First-principles data

Calculations on the gas-phase dissociative ionization e⁻ + IrCp(C2H4)(CO) → Ir(C2H4)(CO) + Cp⁺ + 2 e⁻ with PBE0-D3(BJ)//ωB97X-D3(BJ) (remark: not checked against measurements) yield a thermodynamic threshold (T = 0 K) of 12.41 eV.
Calculations on the gas-phase dissociative ionization e⁻ + SnMe(NH2)2 → Sn(NH2)2⁺ + CH3 + 2 e⁻ with B2GP-PLYP-D3(BJ)//ωB97X-D3(BJ) (remark: not checked against measurements) yield a thermodynamic threshold (T = 0 K) of 9.20 eV.
Calculations on the gas-phase dissociative electron attachment e⁻ + SeF6 → SeF5⁻ + F with CCSD(T)//ωB97X-D3(BJ) (remark: not checked against measurements) yield a thermodynamic threshold (T = 0 K) of -1.21 eV.
With PBE0-D3(BJ)//ωB97X-D3(BJ), we obtain for gas-phase H⁺ formation via e⁻ + SbH → Sb + H⁺ + 2e⁻ (remark: not checked against measurements) a thermodynamic threshold (T = 0 K) of 16.10 eV.
Calculations on the gas-phase dissociative electron attachment e⁻ + BMeBr2 → BBr2⁻ + CH3 with r2SCAN-D4//ωB97X-D3(BJ) (remark: not checked against measurements) yield a thermodynamic threshold (T = 0 K) of 2.73 eV.
Calculations on the gas-phase dissociative ionization e⁻ + Si2F6 → SiF3SiF2⁺ + F + 2 e⁻ (parent molecule: hexafluorodisilane) with r2SCAN-D4//ωB97X-D3(BJ) (remark: not checked against measurements) yield a thermodynamic threshold (T = 0 K) of 15.04 eV.
With ωB97M-V//ωB97X-D3(BJ), we obtain for the reaction HfF4(AsH3)(g) + e⁻ → HfF3(AsH3)(g) + F⁻(g) (remark: not checked against measurements) a thermodynamic threshold (T = 0 K) of 3.68 eV.
With r2SCAN-D4//ωB97X-D3(BJ), we obtain for the gas-phase dissociative electron attachment e⁻ + SiCl2(SMe2) → SiCl2⁻ + Me2S (remark: not checked against measurements) a thermodynamic threshold (T = 0 K) of -0.50 eV.
Calculations on the gas-phase dissociative ionization e⁻ + GaCl2(OtBu) → GaCl2 + OtBu⁺ (rearranged) + 2 e⁻ with PBE0-D3(BJ)//ωB97X-D3(BJ) (remark: not checked against measurements) yield a thermodynamic threshold (T = 0 K) of 9.46 eV.
Calculations on ion-pair production in the gas phase (e + MoOClI → MoClI⁺ + O⁻ + e) with ωB97M-V//ωB97X-D3(BJ) (remark: not checked against measurements) yield a thermodynamic threshold (T = 0 K) of 13.50 eV.
Calculations on the gas-phase EI fragmentation pathway CHFClBr + e⁻ → CHFBr + Cl⁺ + 2e⁻ with r2SCAN-D4//ωB97X-D3(BJ) yield a thermodynamic threshold (T = 0 K) of 16.33 eV.
Calculations on gas-phase OH⁺ formation via e⁻ + NH2OH → NH2 + OH⁺ + 2e⁻ (parent molecule: hydroxylamine) with PBE0-D3(BJ)//ωB97X-D3(BJ) yield a thermodynamic threshold (T = 0 K) of 15.55 eV.
Calculations on the gas-phase ion-pair dissociation e⁻ + HfCl3(NiPr2) → HfCl2(NiPr2)⁺ (rearranged) + Cl⁻ + e⁻ with B2GP-PLYP-D3(BJ)//ωB97X-D3(BJ) (remark: not checked against measurements) yield a thermodynamic threshold (T = 0 K) of 7.98 eV.
Calculations on dissociative electron attachment to gas-phase Nb(SiH3)F4 yielding Nb(SiH3)F3⁻ + F with B2GP-PLYP-D3(BJ)//ωB97X-D3(BJ) (remark: not checked against measurements) yield a thermodynamic threshold (T = 0 K) of 3.58 eV.
Calculations on the gas-phase dissociative ionization e⁻ + Ni(CO)3(NCMe) → Ni(CO)3 + MeCN⁺ + 2 e⁻ (NCMe: acetonitrile) with ωB97M-V//ωB97X-D3(BJ) (remark: not checked against measurements; the double hybrid and the other functionals disagree) yield a thermodynamic threshold (T = 0 K) of 12.38 eV.
With ωB97M-V//ωB97X-D3(BJ), we obtain for the S⁻ + I channel of DEA to gaseous SI (remark: not checked against measurements) a thermodynamic threshold (T = 0 K) of 0.03 eV.